Co2PtPdCuSi (space group P-4m2, No. 115), superlattice period 2 + 2 by BEEF-vdW => calculated VBM–CBM gap 0.00 eV
CuRuAl2 (space group P4/mmm, No. 123), superlattice period 2 + 2 by LDA => calculated VBM–CBM gap 0.00 eV
MoPt2 (space group I4/mmm) by HSE06 => calculated VBM–CBM gap 0.00 eV
Au6CuPdIn2 (space group P3m1), 2 + 2 superlattice by HSE06 => calculated VBM–CBM gap 0.00 eV
TaNbWAl (space group P4/mmm), 2 + 2 superlattice by r2SCAN => calculated VBM–CBM gap 0.00 eV
LaCuAuGaGe (space group Imm2, No. 44), superlattice period 1 + 1 by vdW-DF3-opt2 => calculated VBM–CBM gap 0.00 eV
YZrCoNiAl (space group Pmm2, No. 25), superlattice period 2 + 2 by TM => calculated VBM–CBM gap 0.00 eV
CsRbMg2Sb2 (space group P4mm, No. 99) by PBEsol => calculated VBM–CBM gap 0.92 eV
HgCdS2 (space group Cm) by HSE06 => calculated VBM–CBM gap 1.22 eV
BaSrCd2Sb4 (space group P4mm, No. 99), superlattice period 1 + 1 by WC => calculated VBM–CBM gap 0.00 eV
ZnCd5SeSTe4 (space group P3m1, No. 156), superlattice period 2 + 2 by CAM-B3LYP => calculated VBM–CBM gap 4.13 eV
cubic BaZrO3 (space group Pm-3m, No. 221) by GLLB-SC => calculated VBM–CBM gap 6.21 eV [expt.: band gap = 5.3 eV (cubic perovskite)]
ordered Ba0.5Sr0.5O2 (space group C2/m, No. 12), superlattice period 1 + 1 by GW (G0W0 from r²SCAN) (remark: doubtful: the cells may differ in a second way, such as a distortion that only some of them made, so their differences needn't come from the stated change) => calculated VBM–CBM gap 4.53 eV
NiSnBi2 (space group P3m1, No. 156) by TASK => calculated VBM–CBM gap 0.00 eV
ZrMnCoSn (space group F-43m, No. 216) by LDA (remark: doubtful: the cells may be in different spin or electronic states, so their differences needn't come from the stated change) => calculated VBM–CBM gap 0.00 eV
Mg2HgAs2 (space group P3m1, No. 156) by HSE06 => calculated VBM–CBM gap 0.45 eV